First-principles data

1. monoclinic Ga₃LuO₆ in Cm, monoclinic: HSE06@PBE theoretical smallest valence-to-conduction band gap at the same k-point 4.087 eV
2. α-AlNaO₂ in R3̄m, rhombohedral, ε = +1% along [11̄00], all other strain components zero: PBE0@PBE theoretical smallest valence-to-conduction band gap at the same k-point 7.084 eV
3. trigonal Al₄Se₃S in P3m1, trigonal, constrained to the Ga₄Se₃S lattice: rev-vdW-DF2 theoretical smallest valence-to-conduction band gap at the same k-point 1.702 eV
4. TiSiO4 in P-421m: HSEsol theoretical smallest valence-to-conduction band gap at the same k-point 3.236 eV